First-principles data

| compound | system | functional | remark | energy of the initial state relative to the neutral passivated site alone and a hole at the valence edge of amorphous Si3N4 [eV] |
|---|---|---|---|---|
| a Si dangling bond (backed by two N and one O) near the interface of SiO2 on Si3N4 | 0.7 Å into the amorphous Si3N4 from interface 2, total charge +1, reaction: Si-H → bare Si + H on a nearby anion | HSE | one path at one site in one model; the reactants have a lower arrangement; not checked against measurements | 0.03 |